DFT results

BeMg₂ZnS₄ in P-42m by DFT (PBEsol) -> K_0 71 GPa
Ti₅Ta in P-62m by hybrid DFT (HSE06) -> volume 17.4 A^3/atom
CoSi in Pnma, +1% uniaxial strain along [010] by DFT (PBEsol) -> electronic density of states near the Fermi level (within about 0.2 eV) 0.591 states/eV per atom, total energy per atom referenced to zero strain 0.270 meV per atom, σ (uniaxial, tension positive) 0.930 GPa
RhPtNiAl3 in P3m1, -4.5% biaxial strain in the (0001) plane by DFT (PBEsol) -> bulk resistivity × MFP, c direction 8.301 10⁻¹⁶ Ω m², total energy per atom referenced to zero strain 64.88 meV per atom, direction-averaged in-plane stress σ_ip (positive for tension) -17.61 GPa
stannite Cu2CdSnS4 in I-42m by BLYP -> formation energy from the elements -0.45 eV/atom
HgSc₂Se₄ in P-42m by DFT (LDA) -> formation energy from the elements -1.02 eV/atom
NiPt₅Fe₂ in I4/mmm, (001) biaxial strain, ε_∥ = -3.6%, ε_⊥ = 0 by EAM (force field) (remark: without LO-TO splitting) -> maximum zone-center phonon frequency (no LO-TO splitting) 251 cm^-1
BaBi₂S₆ in P-31m by DFT (LDA) -> formation energy from the elements -0.39 eV/atom
MgCdZn₂Te₂S₂ in Cm by DFT (PBEsol) -> volume 25.6 A^3/atom
TaZnAl₂ in I-4m2 by DFT (PBEsol) -> direction-averaged resistivity scaling figure of merit (ρ_0λ) 15.36 10⁻¹⁶ Ω m², ρ_0λ within the basal plane 15.70 10⁻¹⁶ Ω m², bulk resistivity × MFP, c direction 14.71 10⁻¹⁶ Ω m², Poisson's ratio (Hill) 0.233, polycrystalline longitudinal sound velocity 5.597 km s⁻¹, isotropic aggregate V_S 3.304 km s⁻¹
KZrO3 in C2/m by vdW-DF-cx -> volume 14.4 A^3/atom
Zr3Zn in Pm-3m by DFT (r2SCAN) -> lowest Γ-point phonon frequency excluding acoustic modes (imaginary reported as negative) 148.8 cm^-1
LaGa2Si2 in P-3m1 by hybrid DFT (HSE06) -> volume 21.8 A^3/atom
Hf₆CNO in P312, ε_[1-100] = -1.5%, uniaxial by r2SCAN+SOC -> electronic density of states near the Fermi level (within about 0.2 eV) 0.604 states/eV per atom
Nb4Ge3Sn in Pm by DFT (r2SCAN) -> density 7.563 g/cm3, average nearest-neighbour interatomic distance 2.698 Å, lattice constant a 7.226 Å, lattice parameter b 2.874 Å, c 7.522 Å, lattice angle β of the conventional cell 95.48 °
ZrPd₅Ga in P4/mmm by SevenNet-0 (machine-learned potential) -> c44 44.36 GPa, Poisson's ratio (Hill) 0.383, polycrystalline longitudinal sound velocity 4.568 km s⁻¹, isotropic aggregate V_S 1.988 km s⁻¹, Θ_D (elastic) 260.8 K
Cs2CoCl6 in Fm-3m by DFT (PBEsol) -> Θ_D (elastic) 139.1 K
Al₂TeSeAt₂ in P-1 by optB86b-vdW (remark: doubtful) -> harmonic average of the effective mass of holes over crystal directions 0.553 m0
ordered Ge₀.₂₅Si₀.₇₅ in P-4m2, pressurized to 6 GPa by HSE03 -> calculated band-gap energy 0.67 eV
Mg2ZnN2 in I4/mmm, -2% uniaxial strain along [100] by DFT (r2SCAN) -> total energy per atom referenced to zero strain 4.187 meV per atom, σ (uniaxial, tension positive) -5.450 GPa
Zr₂TiAl in Fm-3m by hybrid DFT (HSE06) (remark: doubtful; without LO-TO splitting) -> maximum zone-center phonon frequency (no LO-TO splitting) 278 cm^-1
LaTeF in R-3m by DFT (PBEsol) -> calculated band-gap energy 0.93 eV
Sr2SiO4 in Fddd by r2SCAN+D3(BJ)-ATM -> average electron effective mass 0.43 m0
MnCo₂FeN in P4/mmm by DFT (PBEsol) -> lowest Γ-point phonon frequency excluding acoustic modes (imaginary reported as negative) 99.73 cm^-1